Calculations on amorphous Si30Ge18Te36Se16 with r²SCAN+rVV10 (remark: a learned potential made the glass) yield an electronic dielectric constant of 10.2 and a static dielectric constant of 13.7.
With r²SCAN+rVV10, we obtain for amorphous Si0.75La0.11Mg0.08K0.06O1.77 (remark: a learned potential made the glass) an electronic dielectric constant of 2.47 and a static dielectric constant of 6.83.